Calculated properties

According to LDA, the rock-salt niobium carbide(110) surface (Fm$\bar{3}$m, cubic) (14.3 Å film) (remark: doubtful: it includes the strain energy of another functional's geometry) has an E$_{surf}$ of 3.41 J/m^2. Experiment gives NbC (Fm-3m) a mean surface energy of 2.35 J/m².
According to PBE, the calcium metavanadate(110) surface (C2/m, monoclinic) (13.7 Å film) (remark: doubtful: it includes the strain energy of another functional's geometry) has an E$_{surf}$ of 0.44 J/m^2.
At the SevenNet-0 (machine-learned potential) level, the (100) surface of C54 TiGe2 (Fddd) (8.7 Å film) shows an E$_{surf}$ of 0.96 J/m^2.
At the MACE-MPA-0 (machine-learned potential) level, the (110) surface of IrO2 (P42/mnm) (12.6 Å film) shows an E$_{surf}$ of 1.30 J/m^2.
According to PBE, the WC-type niobium nitride(11$\bar{2}$0) surface (P$\bar{6}$m2, hexagonal) (7.4 Å film) has an E$_{surf}$ of 2.84 J/m^2.
At the revPBE level, the In$_{2}$PAs(11$\bar{2}$0) surface (P3m1, trigonal) (6.3 Å film) (remark: doubtful: it includes the strain energy of another functional's geometry) shows an E$_{surf}$ of 0.41 J/m^2.
According to SevenNet-0 (machine-learned potential), the Mo$_{3}$Ni(111) surface (Pm$\bar{3}$m, cubic) (8.8 Å film) has an E$_{surf}$ of 2.08 J/m^2.
At the LDA level, the δ′-dititanium nitride(110) surface (5.8 Å film) (remark: doubtful: it includes the strain energy of another functional's geometry) shows an E$_{surf}$ of 3.33 J/m^2.
According to PET-MAD-S 1.6 (machine-learned potential), the (010) surface of ZrTiSi2 (Pmc21) (15.5 Å film) has an E$_{surf}$ of 2.37 J/m^2.
At the PBEsol level, the CdSnSb$_{2}$(11$\bar{2}$0) surface (P3m1, trigonal) (6.9 Å film) shows an E$_{surf}$ of 0.37 J/m^2.
According to PBE, the TiW(100) surface (Cmmm, orthorhombic) (9.4 Å film) (remark: doubtful: it includes the strain energy of another functional's geometry) has an E$_{surf}$ of 2.66 J/m^2.
At the MACE-MPA-0 (machine-learned potential) level, the L10 titanium aluminide(110) surface (9.9 Å film) shows an E$_{surf}$ of 1.64 J/m^2.
At the EAM (force field) level, the Fe$_{2}$CoAu(110) surface (Pmmm, orthorhombic) (6.4 Å film) shows an E$_{surf}$ of 1.44 J/m^2.
According to BLYP, the CSi$_{2}$(100) surface (Imm2, orthorhombic) (9.7 Å film) (remark: doubtful: it includes the strain energy of another functional's geometry) has an E$_{surf}$ of 1.10 J/m^2.
At the PBE level, the (110) surface of Mg3ZnO4 (P4/mmm) (6.4 Å film) shows an E$_{surf}$ of 0.80 J/m^2.
According to LAK, the tetragonal stannous fluoride(001) surface (10.2 Å film) (remark: doubtful: it includes the strain energy of another functional's geometry) has an E$_{surf}$ of 0.21 J/m^2.